DFT results

According to r²SCAN, 4H-SiC (P63mc) with B on 2.08% of the C sites (1.0×10²¹ cm⁻³) (periodic array of neutral dopants, site beside 4 Si (quasi-cubic), at the undoped r2SCAN lattice, site symmetry 3m, no spin-orbit coupling) (remark: not checked against measurements; another form is close in energy, and other methods may prefer it; the mass is rough, as the band is strongly mixed) has a doped-to-undoped band velocity ratio at the Fermi surface, corrected for supercell band folding of 0.76. At the TASK on r²SCAN geometries level, bulk Si (Fd-3m) containing Ge_Si defects at a site fraction of 1.85% (9.2×10²⁰ cm⁻³) (periodically repeated neutral dopants, lattice constants fixed at the undoped r2SCAN values, no SOC) (remark: not checked against measurements) shows a doped-to-undoped conduction band velocity ratio at the filling level for one electron per dopant, corrected for supercell band folding of 1, a spectral weight retained by the unfolded CB at the energy that one electron per dopant would fill it to of 99 %, a Ge character of the conduction band at the Fermi level corresponding to one electron per dopant of 2.1 % and a projected weight of the undoped conduction band on the atom to be replaced, at the level one electron per dopant would reach of 1.9 %. At the LAK on r²SCAN geometries level, the β polymorph of Ga2O3 (C2/m) with 9.5×10²⁰ fluorine atoms per cm³ in place of 1.67% of its oxygen atoms (dopants: neutral and periodic, site neighbors: 3 Ga (1 tetrahedral), lattice: undoped r2SCAN, site symmetry: m, SOC: off) (remark: not checked against measurements; another form is close in energy, and other methods may prefer it) shows a doped-to-undoped band velocity ratio at the Fermi surface, corrected for supercell band folding of 1, a band-unfolding weight on the Fermi surface of 98 %, a F band character at E_F of 0.7 % and a host band weight on the substitution site before doping (at the Fermi surface) of 0.8 %. According to TASK on r²SCAN geometries, heavily Ga-doped Si3Ge (P-4m2) with 1.04% substitution on the Si sublattice (3.8×10²⁰ cm⁻³) (ordered alloy, periodic array of neutral dopants, site beside 2 Si and 2 Ge, at the undoped r2SCAN lattice, site symmetry mm2, no spin-orbit coupling) (remark: not checked against measurements; another form is close in energy, and other methods may prefer it) has a doped-to-undoped band velocity ratio at the Fermi surface, corrected for supercell band folding of 0.98, a band-unfolding weight on the Fermi surface of 91 %, a Ga band character at E_F of 3.5 % and a host band weight on the substitution site before doping (at the Fermi surface) of 0.7 %. At the LAK on r²SCAN geometries level, β-Ga2O3 (C2/m) with substitutional H_O at a concentration of 1.6×10²¹ cm⁻³ (2.78% of O sites) (dopants: neutral and periodic, site neighbors: 3 Ga (1 tetrahedral), lattice: undoped r2SCAN, site symmetry: m, SOC: off) (remark: not checked against measurements; another form is close in energy, and other methods may prefer it) shows a doped-to-undoped band velocity ratio at the Fermi surface, corrected for supercell band folding of 0.77, a band-unfolding weight on the Fermi surface of 74 %, a H band character at E_F of 0.7 % and a host band weight on the substitution site before doping (at the Fermi surface) of 1.4 %. At the HSE06 on r²SCAN geometries level, InGaZnO4 (R3m) with B on 25% of the In sites (3.1×10²¹ cm⁻³) (crystal with Ga and Zn in separate layers, periodic array of neutral dopants, at the undoped r2SCAN lattice, site symmetry m, no spin-orbit coupling) (remark: not checked against measurements; the host is distorted throughout the cell) shows a doped-to-undoped conduction band velocity ratio at the filling level for one electron per dopant, corrected for supercell band folding of 0.93, a spectral weight retained by the unfolded CB at the energy that one electron per dopant would fill it to of 77 %, a B character of the conduction band at the Fermi level corresponding to one electron per dopant of 0.8 % and a projected weight of the undoped conduction band on the atom to be replaced, at the level one electron per dopant would reach of 5.7 %. At the LAK on r²SCAN geometries level, the P42/mnm phase of SnO2 containing 1.1×10²¹ tantalum atoms per cm³ in place of 4.17% of its tin atoms (periodically repeated neutral dopants, lattice constants fixed at the undoped r2SCAN values, no SOC) (remark: not checked against measurements) shows a doped-to-undoped band velocity ratio at the Fermi surface, corrected for supercell band folding of 0.96, a band-unfolding weight on the Fermi surface of 95 %, a Ta band character at E_F of 1.5 % and a host band weight on the substitution site before doping (at the Fermi surface) of 2.3 %. At the LAK on r²SCAN geometries level, bulk SiGe (F-43m) in which 1.56% of the germanium sites are occupied by antimony (impurity density 3.7×10²⁰ cm⁻³) (atomically ordered alloy, neutral dopants on a regular lattice, r2SCAN cell of the dopant-free crystal, SOC off) (remark: not checked against measurements) shows a doped-to-undoped band velocity ratio at the Fermi surface, corrected for supercell band folding of 1, a band-unfolding weight on the Fermi surface of 96 %, a Sb band character at E_F of 3.6 % and a host band weight on the substitution site before doping (at the Fermi surface) of 0.8 %. According to LAK on r²SCAN geometries, bulk InP (F-43m) in which 3.12% of the indium sites are occupied by beryllium (impurity density 6.1×10²⁰ cm⁻³) (without spin-orbit coupling, r2SCAN+rVV10 cell size and shape kept as before doping, periodically spaced neutral dopants) (remark: not checked against measurements) has a doped-to-undoped band velocity ratio at the Fermi surface, corrected for supercell band folding of 0.97, a band-unfolding weight on the Fermi surface of 97 %, a Be band character at E_F of 0.4 % and a host band weight on the substitution site before doping (at the Fermi surface) of 0.8 %. At the HSE06 on r²SCAN geometries level, 3.0×10²¹ cm⁻³ P-doped SiC (polytype 4H, P63mc, Si-site dopant fraction 6.25%) (periodic neutral impurity centers of 3m symmetry, pseudo-cubic site with a first shell of 4 C, pristine r2SCAN lattice vectors, non-SOC calculation) (remark: not checked against measurements; another form is close in energy, and other methods may prefer it) shows a doped-to-undoped band velocity ratio at the Fermi surface, corrected for supercell band folding of 1.02, a band-unfolding weight on the Fermi surface of 86 %, a P band character at E_F of 16 % and a host band weight on the substitution site before doping (at the Fermi surface) of 4.6 %. At the LAK on r²SCAN geometries level, bulk Ge (Fd-3m) containing C_Ge defects at a site fraction of 1.85% (8.1×10²⁰ cm⁻³) (neutral dopants in a periodic supercell, undoped r2SCAN lattice parameters, without SOC, CBM taken at L) (remark: not checked against measurements; the doped cell is a semimetal) shows a doped-to-undoped conduction band velocity ratio at the filling level for one electron per dopant, corrected for supercell band folding of 0.90, a spectral weight retained by the unfolded CB at the energy that one electron per dopant would fill it to of 77 %, a C character of the conduction band at the Fermi level corresponding to one electron per dopant of 5.0 % and a projected weight of the undoped conduction band on the atom to be replaced, at the level one electron per dopant would reach of 1.9 %. At the LAK on r²SCAN geometries level, N-doped 3C-SiC (F-43m) with 3.12% of the C sites substituted (1.5×10²¹ cm⁻³) (periodically repeated neutral dopants, lattice constants fixed at the undoped r2SCAN values, no SOC) (remark: not checked against measurements) shows a doped-to-undoped band velocity ratio at the Fermi surface, corrected for supercell band folding of 1, a band-unfolding weight on the Fermi surface of 94 %, a N band character at E_F of 2.3 % and a host band weight on the substitution site before doping (at the Fermi surface) of 0.8 %. According to HSE06 on r²SCAN geometries, heavily gallium-doped silicon (Fd-3m, 3.12% of sites substituted, 1.5×10²¹ cm⁻³) (periodically repeated neutral dopants, lattice constants fixed at the undoped r2SCAN values, no SOC) (remark: not checked against measurements) has a doped-to-undoped band velocity ratio at the Fermi surface, corrected for supercell band folding of 1.02, a band-unfolding weight on the Fermi surface of 80 %, a Ga band character at E_F of 10 % and a host band weight on the substitution site before doping (at the Fermi surface) of 3.1 %. At the HSE06 on r²SCAN geometries level, SnO2 (P42/mnm) with Pb on 6.25% of the Sn sites (1.7×10²¹ cm⁻³) (periodic array of neutral dopants, at the undoped r2SCAN lattice, no spin-orbit coupling) (remark: not checked against measurements) shows a doped-to-undoped conduction band velocity ratio at the filling level for one electron per dopant, corrected for supercell band folding of 0.95, a spectral weight retained by the unfolded CB at the energy that one electron per dopant would fill it to of 77 %, a Pb character of the conduction band at the Fermi level corresponding to one electron per dopant of 20 % and a projected weight of the undoped conduction band on the atom to be replaced, at the level one electron per dopant would reach of 3.3 %. According to HSE06 on r²SCAN geometries, ZnO (P63mc) with Si on 2.08% of the Zn sites (8.8×10²⁰ cm⁻³) (periodic array of neutral dopants, at the undoped r2SCAN lattice, no spin-orbit coupling) (remark: not checked against measurements) has a doped-to-undoped band velocity ratio at the Fermi surface, corrected for supercell band folding of 1.02, a band-unfolding weight on the Fermi surface of 97 %, a Si band character at E_F of 0.5 % and a host band weight on the substitution site before doping (at the Fermi surface) of 0.9 %. According to TASK on r²SCAN geometries, 1.0×10²¹ cm⁻³ Sb-doped SiC (polytype 4H, P63mc, Si-site dopant fraction 2.08%) (uncharged dopants in a regular array, each on a hexagonal site next to 4 carbon atoms, r2SCAN lattice as before doping, 3m symmetry at the dopant, SOC ignored) (remark: not checked against measurements; another form is close in energy, and other methods may prefer it) has a doped-to-undoped band velocity ratio at the Fermi surface, corrected for supercell band folding of 0.99, a band-unfolding weight on the Fermi surface of 95 %, a Sb band character at E_F of 7.5 % and a host band weight on the substitution site before doping (at the Fermi surface) of 1.5 %. At the r²SCAN level, heavily Te-doped Si3Ge (P-4m2) with 2.08% substitution on the Ge sublattice (2.5×10²⁰ cm⁻³) (atomically ordered alloy, neutral dopants on a regular lattice, r2SCAN cell of the dopant-free crystal, SOC off) (remark: not checked against measurements; the mass is rough, as the band is strongly mixed) shows a doped-to-undoped band velocity ratio at the Fermi surface, corrected for supercell band folding of 0.91. At the r²SCAN level, Ge (Fd-3m) with B on 0.463% of the Ge sites (2.0×10²⁰ cm⁻³) (periodic array of neutral dopants, at the undoped r2SCAN lattice, no spin-orbit coupling, conduction band edge taken at L) (remark: not checked against measurements) shows a doped-to-undoped band velocity ratio at the Fermi surface, corrected for supercell band folding of 0.99, a band-unfolding weight on the Fermi surface of 100 %, a B band character at E_F of 0.4 % and a host band weight on the substitution site before doping (at the Fermi surface) of 0.5 %. According to TASK on r²SCAN geometries, cubic In2O3 (space group Ia-3) in which Y replaces 3.12% of the In atoms (9.5×10²⁰ cm⁻³) (periodic neutral impurity centers of point group 2, first coordination shell of 6 O, pristine r2SCAN lattice vectors, non-SOC calculation) (remark: not checked against measurements; another form is close in energy, and other methods may prefer it) has a doped-to-undoped conduction band velocity ratio at the filling level for one electron per dopant, corrected for supercell band folding of 0.99, a spectral weight retained by the unfolded CB at the energy that one electron per dopant would fill it to of 97 %, an Y character of the conduction band at the Fermi level corresponding to one electron per dopant of 0.5 % and a projected weight of the undoped conduction band on the atom to be replaced, at the level one electron per dopant would reach of 1.7 %. According to HSE06 on r²SCAN geometries, bulk Si (Fd-3m) containing Ge_Si defects at a site fraction of 1.56% (7.7×10²⁰ cm⁻³) (periodically repeated neutral dopants, lattice constants fixed at the undoped r2SCAN values, no SOC) (remark: not checked against measurements) has a doped-to-undoped conduction band velocity ratio at the filling level for one electron per dopant, corrected for supercell band folding of 1, a spectral weight retained by the unfolded CB at the energy that one electron per dopant would fill it to of 99 %, a Ge character of the conduction band at the Fermi level corresponding to one electron per dopant of 2.0 % and a projected weight of the undoped conduction band on the atom to be replaced, at the level one electron per dopant would reach of 1.6 %. According to HSE06 on r²SCAN geometries, Si3Ge (P-4m2) at a substitutional C doping level of 1.5×10²¹/cm³ (4.17% of Si positions) (ordered alloy, periodic array of neutral dopants, site beside 4 Si, at the undoped r2SCAN lattice, site symmetry -42m, no spin-orbit coupling) (remark: not checked against measurements; another form is close in energy, and other methods may prefer it) has a doped-to-undoped conduction band velocity ratio at the filling level for one electron per dopant, corrected for supercell band folding of 0.96, a spectral weight retained by the unfolded CB at the energy that one electron per dopant would fill it to of 92 %, a C character of the conduction band at the Fermi level corresponding to one electron per dopant of 1.8 % and a projected weight of the undoped conduction band on the atom to be replaced, at the level one electron per dopant would reach of 2.1 %. According to LAK on r²SCAN geometries, the P42/mnm phase of SnO2 containing 1.7×10²¹ cerium atoms per cm³ in place of 6.25% of its tin atoms (periodically repeated neutral dopants, lattice constants fixed at the undoped r2SCAN values, no SOC) (remark: not checked against measurements) has a doped-to-undoped conduction band velocity ratio at the filling level for one electron per dopant, corrected for supercell band folding of 0.96, a spectral weight retained by the unfolded CB at the energy that one electron per dopant would fill it to of 78 %, a Ce character of the conduction band at the Fermi level corresponding to one electron per dopant of 5.7 % and a projected weight of the undoped conduction band on the atom to be replaced, at the level one electron per dopant would reach of 3.4 %. At the LAK on r²SCAN geometries level, N-doped 4H-SiC (P6₃mc, 0.781% of C sites substituted, 3.8×10²⁰ cm⁻³) (uncharged dopants in a regular array, each on a hexagonal site next to 4 silicon atoms, r2SCAN lattice as before doping, 3m symmetry at the dopant, SOC ignored) (remark: not checked against measurements; another form is close in energy, and other methods may prefer it) shows a doped-to-undoped band velocity ratio at the Fermi surface, corrected for supercell band folding of 0.95, a band-unfolding weight on the Fermi surface of 74 %, a N band character at E_F of 1.6 % and a host band weight on the substitution site before doping (at the Fermi surface) of 0.1 %. At the TASK on r²SCAN geometries level, heavily B-doped Si3Ge (P-4m2) with 3.12% substitution on the Ge sublattice (3.8×10²⁰ cm⁻³) (atomically ordered alloy, neutral dopants on a regular lattice, r2SCAN cell of the dopant-free crystal, SOC off) (remark: not checked against measurements) shows a doped-to-undoped band velocity ratio at the Fermi surface, corrected for supercell band folding of 0.99, a band-unfolding weight on the Fermi surface of 99 %, a B band character at E_F of 1.1 % and a host band weight on the substitution site before doping (at the Fermi surface) of 1.1 %. According to LAK on r²SCAN geometries, 4H-SiC (P63mc) with Ge on 0.781% of the C sites (3.8×10²⁰ cm⁻³) (periodic array of neutral dopants, site beside 4 Si (quasi-cubic), at the undoped r2SCAN lattice, site symmetry 3m, no spin-orbit coupling) (remark: not checked against measurements; another form is close in energy, and other methods may prefer it) has a doped-to-undoped conduction band velocity ratio at the filling level for one electron per dopant, corrected for supercell band folding of 0.97, a spectral weight retained by the unfolded CB at the energy that one electron per dopant would fill it to of 93 %, a Ge character of the conduction band at the Fermi level corresponding to one electron per dopant of 0.6 % and a projected weight of the undoped conduction band on the atom to be replaced, at the level one electron per dopant would reach of 0.4 %. According to r²SCAN, β-Ga2O3 (C2/m) with substitutional Mo_Ga at a concentration of 3.2×10²¹ cm⁻³ (8.33% of Ga sites) (neutral dopants periodically arranged on sites with 6-fold oxygen coordination, undoped lattice constants from r2SCAN, SOC omitted) (remark: not checked against measurements) has a doped-to-undoped conduction band velocity ratio at the filling level for one electron per dopant, corrected for supercell band folding of 0.90, a spectral weight retained by the unfolded CB at the energy that one electron per dopant would fill it to of 86 %, a Mo character of the conduction band at the Fermi level corresponding to one electron per dopant of 7.2 % and a projected weight of the undoped conduction band on the atom to be replaced, at the level one electron per dopant would reach of 4.0 %. At the TASK on r²SCAN geometries level, cubic In2O3 (space group Ia-3) in which Al replaces 1.56% of the In atoms (4.8×10²⁰ cm⁻³) (periodic neutral impurity centers of point group -3, first coordination shell of 6 O, pristine r2SCAN lattice vectors, non-SOC calculation) (remark: not checked against measurements; another form is close in energy, and other methods may prefer it) shows a doped-to-undoped conduction band velocity ratio at the filling level for one electron per dopant, corrected for supercell band folding of 0.99, a spectral weight retained by the unfolded CB at the energy that one electron per dopant would fill it to of 99 %, an Al character of the conduction band at the Fermi level corresponding to one electron per dopant of 0.2 % and a projected weight of the undoped conduction band on the atom to be replaced, at the level one electron per dopant would reach of 0.9 %. According to HSE06 on r²SCAN geometries, the P42/mnm phase of SnO2 containing 1.1×10²¹ arsenic atoms per cm³ in place of 4.17% of its tin atoms (periodically repeated neutral dopants, lattice constants fixed at the undoped r2SCAN values, no SOC) (remark: not checked against measurements) has a doped-to-undoped band velocity ratio at the Fermi surface, corrected for supercell band folding of 0.98, a band-unfolding weight on the Fermi surface of 71 %, an As band character at E_F of 13 % and a host band weight on the substitution site before doping (at the Fermi surface) of 2.3 %. At the r²SCAN level, GaN in the P63mc structure containing 6.1×10²⁰ germanium impurities per cubic centimeter on 1.39% of the nitrogen lattice positions (periodically repeated neutral dopants, lattice constants fixed at the undoped r2SCAN values, no SOC) (remark: not checked against measurements) shows a band velocity relative to the undoped band's (corrected for the array's band folding, valence band, at the level that one hole per dopant would reach) of 0.97, an unfolded valence-band spectral weight retained at the filling level for one hole per dopant atom of 68 %, a share of the band on Ge (valence band, at the level that one hole per dopant would reach) of 0.2 % and a share of the band on the replaced atom before doping (valence band, at the level that one hole per dopant would reach) of 1.1 %. According to LAK on r²SCAN geometries, bulk Ge (Fd-3m) containing Tl_Ge defects at a site fraction of 1.56% (6.8×10²⁰ cm⁻³) (neutral dopants in a periodic supercell, undoped r2SCAN lattice parameters, without SOC, CBM taken at L) (remark: not checked against measurements) has a doped-to-undoped band velocity ratio at the Fermi surface, corrected for supercell band folding of 0.99, a band-unfolding weight on the Fermi surface of 78 %, a Tl band character at E_F of 6.6 % and a host band weight on the substitution site before doping (at the Fermi surface) of 1.6 %. According to TASK on r²SCAN geometries, hexagonal ZnO (P63mc) with Se substituting for 6.25% of the O atoms (2.6×10²¹ cm⁻³) (periodically repeated neutral dopants, lattice constants fixed at the undoped r2SCAN values, no SOC) (remark: not checked against measurements) has a doped-to-undoped conduction band velocity ratio at the filling level for one electron per dopant, corrected for supercell band folding of 1.02, a spectral weight retained by the unfolded CB at the energy that one electron per dopant would fill it to of 88 %, a Se character of the conduction band at the Fermi level corresponding to one electron per dopant of 2.8 % and a projected weight of the undoped conduction band on the atom to be replaced, at the level one electron per dopant would reach of 3.6 %. According to HSE06 on r²SCAN geometries, InGaZnO4 (R3m) containing 3.1×10²¹ cm⁻³ of Hf_In defects (25% of In sites) (crystalline, Ga and Zn in distinct layers, ordered neutral dopants, lattice constants fixed at pristine r2SCAN values, SOC neglected) (remark: not checked against measurements) has a doped-to-undoped band velocity ratio at the Fermi surface, corrected for supercell band folding of 0.98, a band-unfolding weight on the Fermi surface of 92 %, a Hf band character at E_F of 3.7 % and a host band weight on the substitution site before doping (at the Fermi surface) of 5.7 %.